| compound | symmetry | functional | electrical resistivity at 300 K [uOhm cm] |
|---|---|---|---|
| HfZrTiN2 | R3m | r²SCAN | 38.7 |
| TiRh2Al3 | Pm | PBEsol | 53.2 |